Compound & Symmetry & Functional & Remark & Highest Γ-point phonon frequency [cm-1] \\
\hline
monoclinic Pb$_{4}$Cd$_{2}$S$_{3}$Se$_{3}$ & C2/m & DFT-PBEsol & without LO-TO splitting & 212 \\
rhombohedral SrAg$_{2}$Zn & R3m & DFT-PBEsol & without LO-TO splitting & 173 \\
tetragonal Sc$_{4}$RuAg$_{3}$ & P4/mmm & PET-MAD-S 1.6 (machine-learned potential) & without LO-TO splitting & 282 \\
monoclinic Y$_{2}$CuAl$_{3}$ & Cm & DFT-PBEsol & without LO-TO splitting & 354 \\
Ir4Rh4Ni & I4/mmm & PET-OMat-S (machine-learned potential) & without LO-TO splitting & 220 \\
tetragonal KLaNb$_{2}$O$_{6}$ & I$\bar{4}$2m & MACE-MPA-0 (machine-learned potential) & without LO-TO splitting & 632 \\
orthorhombic Au$_{3}$AgSn$_{2}$ & Cmcm & PET-MAD-S 1.6 (machine-learned potential) & without LO-TO splitting & 172 \\
orthorhombic SrMg$_{5}$In$_{2}$ & Immm & PET-OMat-S (machine-learned potential) & doubtful: it relaxed to a cell whose proportions differ from the given one's by over 8%; without LO-TO splitting & 253 \\
Co2PdNi & P-6m2 & PET-OMat-S (machine-learned potential) & without LO-TO splitting & 290 \\
rhombohedral MgHg$_{2}$ZnTe$_{4}$ & R3m & DFT-PBEsol & without LO-TO splitting & 258 \\
rhombohedral Mo$_{6}$Cr$_{7}$ & R$\bar{3}$m & DFT-PBEsol & without LO-TO splitting & 399 \\
tetragonal Ta$_{4}$Pt & I4/m & PET-OMAD-S (machine-learned potential) & without LO-TO splitting & 186 \\